Calculated properties

ωB97M-V//ωB97X-D3(BJ) gives the gas-phase dissociation PhCF3⁺ → C7H4F3 (SMILES FC(F)(F)c1[c]cccc1) + H⁺ (parent molecule: trifluoromethylbenzene) (remark: not checked against measurements) a dissociation energy at 0 K of 8.82 eV.

ωB97M-V//ωB97X-D3(BJ) predicts that the dissociation of TeH⁺ in vacuum into a neutral tellurium atom and a singly charged hydrogen cation (remark: not checked against measurements) has a dissociation energy at 0 K of 7.12 eV.

ωB97M-V//ωB97X-D3(BJ) predicts that the gas-phase dissociation SiH2(CO)⁺ → SiH(CO) + H⁺ (remark: not checked against measurements) has a dissociation energy at 0 K of 7.94 eV.

ωB97M-V//ωB97X-D3(BJ) predicts that anion dissociation (BH2Br⁻ → BHBr⁻ + H, gas phase) (remark: not checked against measurements) has a dissociation energy at 0 K of 3.75 eV.

ωB97M-V//ωB97X-D3(BJ) predicts that Rh(CO)(PH3)⁺ → PH3⁺ + Rh(CO) (gas phase) (remark: not checked against measurements; a ground state's spin is unsure) has a dissociation energy at 0 K of 4.10 eV.

ωB97M-V//ωB97X-D3(BJ) gives O⁻ formation from gas-phase FeOCl⁻ by neutral loss of FeCl (remark: not checked against measurements; unsure, as CCSD(T) disagrees; a ground state's spin is unsure) a dissociation energy at 0 K of 5.71 eV.

ωB97M-V//ωB97X-D3(BJ) predicts that the gas-phase dissociation GaMe2(iPr)⁻ → GaMe(iPr) + CH3⁻ (remark: not checked against measurements; the ion is at best metastable) has a dissociation energy at 0 K of 3.09 eV.

ωB97M-V//ωB97X-D3(BJ) gives the gas-phase dissociation TaCl2(OEt)⁺ → TaCl(OEt) + Cl⁺ (remark: not checked against measurements; a ground state's spin is unsure; spin-contaminated) a dissociation energy at 0 K of 10.81 eV.

ωB97M-V//ωB97X-D3(BJ) predicts that the gas-phase dissociation Nb(NtBu)Cl3⁻ → NbCl3 + NtBu⁻ (remark: not checked against measurements; the double hybrid and the other functionals disagree) has a dissociation energy at 0 K of 6.96 eV.

ωB97M-V//ωB97X-D3(BJ) predicts that the reaction TaHCl3⁺(g) → TaHCl2⁺(g) + Cl(g) (remark: not checked against measurements) has a dissociation energy at 0 K of 4.99 eV.

ωB97M-V//ωB97X-D3(BJ) predicts that the gas-phase dissociation CuH2⁻ → CuH⁻ + H (remark: not checked against measurements; the double hybrid and the other functionals disagree) has a dissociation energy at 0 K of 3.48 eV.

ωB97M-V//ωB97X-D3(BJ) predicts that H⁻ formation from gas-phase InH2(NH2)⁻ by neutral loss of InH(NH2) (remark: not checked against measurements) has a dissociation energy at 0 K of 2.63 eV.

ωB97M-V//ωB97X-D3(BJ) gives the gas-phase dissociation TiPhCl3⁺ → TiPhCl2⁺ (rearranged) + Cl (remark: not checked against measurements) a dissociation energy at 0 K of 2.56 eV.

ωB97M-V//ωB97X-D3(BJ) gives the gas-phase dissociation FeI2(CO)⁺ (rearranged) → FeI2 + CO⁺ (remark: not checked against measurements; spin-contaminated) a dissociation energy at 0 K of 5.78 eV.

ωB97M-V//ωB97X-D3(BJ) gives the gas-phase dissociation Hf(CH2Ph)Cl3⁻ (rearranged) → HfCl3 + CH2Ph⁻ (remark: not checked against measurements) a dissociation energy at 0 K of 3.20 eV.

ωB97M-V//ωB97X-D3(BJ) gives the gas-phase unimolecular decomposition of the CFClI cation to CFI + Cl⁺ (remark: not checked against measurements) a dissociation energy at 0 K of 7.86 eV.

ωB97M-V//ωB97X-D3(BJ) gives anion dissociation (TiCl(OH)⁻ → Ti(OH)⁻ + Cl, gas phase) (remark: not checked against measurements) a dissociation energy at 0 K of 5.31 eV.

ωB97M-V//ωB97X-D3(BJ) predicts that the gas-phase dissociation COBr2⁺ (in loosely held pieces) → COBr⁺ + Br (remark: not checked against measurements) has a dissociation energy at 0 K of 0.22 eV.

ωB97M-V//ωB97X-D3(BJ) predicts that the gas-phase dissociation GeCl3(NHtBu)⁻ → GeCl2(NHtBu)⁻ + Cl (remark: not checked against measurements) has a dissociation energy at 0 K of 2.10 eV.

ωB97M-V//ωB97X-D3(BJ) gives the gas-phase dissociation TiF4(OH2)⁺ (in loosely held pieces) → TiF3(OH2) + F⁺ (remark: not checked against measurements; DFT may falsely share the charge between the ion's pieces) a dissociation energy at 0 K of 10.93 eV.

ωB97M-V//ωB97X-D3(BJ) gives the gas-phase dissociation SiCl2(NMe2)⁺ → SiCl(NMe2)⁺ + Cl (remark: not checked against measurements) a dissociation energy at 0 K of 4.66 eV.

ωB97M-V//ωB97X-D3(BJ) predicts that the gas-phase dissociation SiHEt⁺ → SiEt + H⁺ (remark: not checked against measurements) has a dissociation energy at 0 K of 8.65 eV.

ωB97M-V//ωB97X-D3(BJ) gives anion dissociation (SiHFClBr⁻ → SiHFBr⁻ + Cl, gas phase) (remark: not checked against measurements) a dissociation energy at 0 K of 3.04 eV.

ωB97M-V//ωB97X-D3(BJ) predicts that the gas-phase fragmentation of precursor ion RhBr(CO)2⁺ to product ion RhBr(CO)⁺ and neutral CO (remark: not checked against measurements) has a dissociation energy at 0 K of 1.53 eV.